Calculated properties

Within hybrid DFT (HSE06), Oᵢ⁰ in Ti₅Pt₄NiGe₅ (#8) (45-atom cell, chemical potentials of the pure elements) (remark: doubtful: it includes the strain energy of another functional's geometry) is found to have a formation energy of -0.30 eV. Within DFT (PBEsol), BaSrSH₂ (#12) is found to have a calculated band gap of 1.69 eV. The (110) surface of VRh2Ga (P4/mmm) (3.9 Å film) was studied in DFT (r2SCAN), where its surface energy equals 2.20 J/m². ThPbI6 (P-31c) was studied in DFT (PBEsol), where its calculated band gap equals 2.23 eV. Within DFT (PBEsol), ScTiCu₄Ga₂ (#123) is found to have a magnetic moment of 0.07 μB per atom. V_{O}⁰ (next to 2 Cr and 1 Te) in MnCr₂TeO₈ (#65) (24-atom cell, chemical potentials of the pure elements) was studied in DFT (r2SCAN) (remark: not the ground state), where its formation energy equals 3.18 eV. Within r2SCAN+D3(BJ)-ATM, a (112̄0) slab of Na₂Li₂CaBi₂ (#166) (film 12.3 angstroms in thickness) is found to have a calculated smallest direct gap of 0.945 eV. Cr_{Nb} in ordered Ta₀.₅Nb₀.₅C (#187) (1 out of 8) was studied in DFT (r2SCAN), where its density of states within about 0.4 eV of the Fermi level equals 0.391 states/eV per atom, its spin polarisation near the Fermi level equals 9.01 % and its largest spin moment on one atom equals 2.356 μB. The (110) surface of CoFe (Pm-3m) (7.9 Å film) was studied in HSE12s, where its density of states within about 0.2 eV of the Fermi level equals 0.146 states/eV per atom, its spin polarisation near the Fermi level equals 92.82 % and its largest spin moment on one atom equals 3.492 μB. NbPd₂ (#69) was studied in DFT (r2SCAN), where its density of states within about 0.4 eV of the Fermi level equals 0.605 states/eV per atom, its shear modulus (Hill average) equals 46.44 GPa, its Young's modulus (Hill average) equals 129.7 GPa, its Poisson's ratio (Hill average) equals 0.396, its longitudinal speed of sound in a polycrystal equals 5.037 km/s and its transverse speed of sound in a polycrystal equals 2.089 km/s. Within MACE-MPA-0+D3(BJ) (machine-learned potential), Sn substituting for Ga (site 4 of 4) in Ga4Al2P3Sb3 (P3m1) (1 in 12) is found to have a substitution energy of 0.70 eV. A (110) slab of Y₂CuGa (#225) (film 7.4 angstroms in thickness) was studied in mBEEF, where its work function equals 3.73 eV. Pb_{Ag} (14-fold site) in SrAg₆Sn₂ (#123) (1 out of 24) was studied in hybrid DFT (HSE06) (remark: doubtful: it includes the strain energy of another functional's geometry), where its substitution energy equals 0.42 eV. Within DFT (r2SCAN), ordered Hg₀.₂Zn₀.₈S₀.₂Te₀.₇Se₀.₁ (#5) is found to have a volume of 27.3 Å³ per atom. Within rev-vdW-DF2, ordered NbSe₀.₂₅S₂.₇₅ (#6) is found to have a reflectance at 589 nm of 45.17 %, a refractive index at 589 nm of 4.277, an extinction coefficient at 589 nm of 1.831, a refractive index at 193 nm of 1.421 and an extinction coefficient at 193 nm of 2.199. A (110) slab of TiRu₂Al (#123) (film 6.4 angstroms in thickness) was studied in DFT-LDA, where its density of states within about 0.2 eV of the Fermi level equals 0.890 states/eV per atom.